DFT results

According to PET-OMat-S (machine-learned potential), the Ni_Co defect (next to 5 Hf and 2 Zr) in ordered Hf1.5Zr0.5Co (Pmc2_1, orthorhombic) (1/8 substitution) has an energy of substitution of -0.01 eV.

At the vdW-DF-cx level, Sc3CuZn2CdSi2 (Amm2, orthorhombic) shows a DOS near EF (about ±0.4 eV) of 0.337 states/eV per atom.

At the BLYP+D3(BJ) level, the V_Se× defect (site 1 of 3) in Ag2SnSe3 (Fdd2, orthorhombic) (supercell size: 24 atoms, reference: pure elements) (remark: doubtful: it includes the strain energy of another functional's geometry) shows a defect formation energy of 1.57 eV.

At the LDA level, a neutral La vacancy in LaAl2Si2 (P-3m1) (45-atom cell) shows a DOS near EF (about ±0.4 eV) of 0.297 states/eV per atom.

At the HSE06 level, Sc3SbSe2 (C2/c) (remark: doubtful: it includes the strain energy of another functional's geometry) shows a ΔEf of -1.53 eV atom⁻¹.

According to PBEsol, Ag2GaAlO4 (I-4, tetragonal) has a unit-cell parameter a of 4.987 Å, a c lattice constant of 8.332 Å, a mass density of 6.032 g/cm³, an average nearest-neighbor distance ⟨dNN⟩ of 1.925 Å and a mean separation ⟨d⟩ between silver and its 4 closest neighbors of 2.353 Å.

At the HISS level, a (100)-oriented CaMgSb surface (I4/mmm, tetragonal) (slab thickness = 8.8 Å) shows an EA of 3.64 eV.

At the HSE06 level, the (110) surface of Ag4TeSe5 (I4/m) (18.5 Å film) shows a workfunction of 5.10 eV.

At the PBEsol+DMFT level, the Mn_Ru defect in Ba3ZrRu2O9 (P6_3/mmc, hexagonal) (1/4 substitution) shows a maximum long-time d-shell magnetic moment in the paramagnetic phase of 2.935 μB and a largest instantaneous d-electron local moment of 3.146 μB.

According to HSE03, the Ni_Co defect in LaCoPdSb2 (Cmme, orthorhombic) (1/6 substitution) has a DOS near EF (about ±0.4 eV) of 0.350 states/eV per atom.

According to r2SCAN, the I_Pb× defect (site 2 of 3) in Pb3TeO4I2 (C2, monoclinic) (supercell size: 30 atoms, reference: pure elements) has a defect formation energy of 3.94 eV.

At the r2SCAN level, a (001)-oriented CaPtGe surface (P2_13, cubic) (slab thickness = 12.9 Å) shows a surface energy per unit area of 1.16 J m-2.

According to r2SCAN, WMoGe2Si2 (P4/mmm, tetragonal) has an average volume per atom of 14.2 Å³/atom.

At the PBEsol level, RhNiSi4 (C2/m, monoclinic) shows a calculated bandgap energy of 0.00 eV.

At the vdW-DF3-opt1 level, Y2CuAl3 (Cm, monoclinic) (remark: doubtful: it includes the strain energy of another functional's geometry) shows a ΔEf of -0.50 eV atom⁻¹.

At the PBEsol level, CaY2GaO (P4/mmm, tetragonal) shows a DOS near EF (about ±0.4 eV) of 0.406 states/eV per atom, a GH of 58.03 GPa, a polycrystalline Young's modulus (Hill) of 140.6 GPa, an elastic stiffness c11 of 175.9 GPa, an elastic stiffness c12 of 45.89 GPa and an elastic stiffness c13 of 35.86 GPa.

At the r²SCAN+SOC level, a neutral Se vacancy (site 2 of 3) in Pb7S3Se3Te (Cm) (42-atom cell, from the pure elements) (remark: doubtful: it includes the strain energy of another functional's geometry) shows a defect formation energy of 2.18 eV.

At the HSE06 level, AgNb3O8 (Cm) shows a unit-cell parameter a of 13.07 Å, a length of lattice vector b of 3.808 Å, a c lattice constant of 7.315 Å and a cell angle beta (conventional cell) of 106.4 °.

According to HSE06, Ti3GaC (Cmmm, orthorhombic) has a DOS near EF (about ±0.4 eV) of 0.453 states/eV per atom.

According to LDA, P substituting for N (site 2 of 3) in Hf4Zr2CN5 (C2/m) (1 in 15) (remark: doubtful: it includes the strain energy of another functional's geometry) has an energy of substitution of 4.35 eV.

According to r2SCAN, MgTl2ZnF6 (P4/mmm, tetragonal) has a ΔEf of -2.71 eV atom⁻¹.

According to r²SCAN+rVV10, the Al_Mn defect in MnTe2 (P-3m1, trigonal) (1/9 substitution) has a DOS near EF (about ±0.4 eV) of 0.397 states/eV per atom, a spin polarization near the Fermi level of 52.36 %, a total spin moment per cell of 24.59 μB and a maximum site-projected spin moment of 3.748 μB.

At the N12 level, a (100) surface slab of K2NaScF6 (thickness of about 12 Å, with substitution of the outermost F by Br) shows an EA of 3.52 eV.

At the DD-r²SCANH level, the As_Se defect (site 1 of 3) in PdSe6Cl2 (P2_1/c, monoclinic) (1/24 substitution) shows a calculated largest Eg near the Fermi energy of 1.589 eV, a calculated energy separation between the highest filled and lowest empty states of 1.589 eV, a total spin moment per cell of 1 μB and a maximum site-projected spin moment of 0.430 μB.

According to HSE06, the Sc_W defect in WAlO4 (C2/m, monoclinic) (1/6 substitution) has a calculated energy separation between the highest filled and lowest empty states of 1.574 eV, a total spin moment per cell of 1 μB and a maximum site-projected spin moment of 0.300 μB.

At the PBEsol level, Ce substituting for La in La2BiO2 (I4/mmm) (10% Ce) shows a total spin moment per cell of 0.084 μB and a maximum site-projected spin moment of 0.081 μB.

At the HISS level, Cd substituting for Zn (site 1 of 3) in Cu6Zn3Sn3S8Se4 (Cm) (1 in 6) shows a calculated largest Eg near the Fermi energy of 1.591 eV and a calculated energy separation between the highest filled and lowest empty states of 1.591 eV.

At the PBEsol level, a (010)-oriented NiCu5 surface (Amm2, orthorhombic) (slab thickness = 7.5 Å) shows a surface energy per unit area of 2.05 J m-2.

At the HSE06 level, the Sn_Sc defect (site 4 of 4) in YSc4AlN6 (Pm, monoclinic) (1/16 substitution) (remark: doubtful: it includes the strain energy of another functional's geometry) shows an energy of substitution of 5.51 eV.

At the TM level, the Zr_Ta defect in L12 TaIr3 (1/8 substitution) (remark: doubtful: it includes the strain energy of another functional's geometry) shows an energy of substitution of -0.34 eV.

According to MACE-MPA-0 (machine-learned potential), a (100)-oriented CdSe surface (Pmmn, orthorhombic) (slab thickness = 6.5 Å) has a surface energy per unit area of 0.25 J m-2.

At the HSE06 level, the Cu_Rh defect (site 2 of 2) in La8Rh5Ag (I-4, tetragonal) (1/10 substitution) (remark: doubtful: it includes the strain energy of another functional's geometry) shows an energy of substitution of 1.86 eV.